Computed values

amorphous AlF3 (a-AlF3), reaction Al* + 3 F* + Ga(NMe2)3(g) → Al vacancy + AlF2(NMe2)(g) + GaF(NMe2)2(g) at a top Al atom (originally bonded to 5 F), lateral cell area of 1.39 nm² by HSE06-D3(BJ)//r2SCAN+rVV10 (remark: r2SCAN+rVV10 missed its lab check on which materials etch; one site of one small amorphous model) -> net reaction energy per atom removed 4.08 eV
fluorinated α-Al2O3(0001), with 15.3 F per nm², reaction Al* + 3 F* + 2 Hacac(g) → Al vacancy + AlF(acac)2(g) + 2 HF(g) at a top Al atom (originally bonded to 3 O and 3 F), 1.37 nm² cell by RPBE//r2SCAN+rVV10 (remark: r2SCAN+rVV10 missed its lab check on which materials etch) -> net reaction energy per atom removed 1.93 eV
ZrF4 (bulk) (C2/c), etch reaction ZrF4(s) + 2 HNMe2(g) → ZrF2(NMe2)2(g) + 2 HF(g) by RPBE//r2SCAN+rVV10 (remark: only r2SCAN+rVV10 has a lab check's verdict) -> net reaction energy per atom removed 2.86 eV
HfF4(100), reaction Hf* + 4 F* + 3 CH3SH(g) → Hf vacancy + HfF(SCH3)3(g) + 3 HF(g) at a top Hf atom (originally bonded to 6 F), 1.52 nm² cell by r2SCAN+rVV10 (remark: this method missed its lab check on which materials etch) -> net reaction energy per atom removed 6.36 eV
HfF4(100) surface with one added formula unit of HfF4, reaction Hf* + 4 F* + 4 Hhfac(g) → Hf(hfac)4(g) + 4 HF(g) at the added Hf atom (originally bonded to 6 F), lateral cell area of 1.52 nm² by rev-vdW-DF2//r2SCAN+rVV10 (remark: r2SCAN+rVV10 missed its lab check on which materials etch) -> net reaction energy per atom removed 1.09 eV
GaF3(01-12) (5-fold-coordinated site), reaction Ga* + 3 F* + SiCl4(g) → Ga vacancy + GaF2Cl(g) + SiFCl3(g) at a top Ga atom (originally bonded to 5 F), lateral cell area of 2.01 nm² by r2SCAN+rVV10 (remark: this method missed its lab check on which materials etch) -> net reaction energy per atom removed 3.80 eV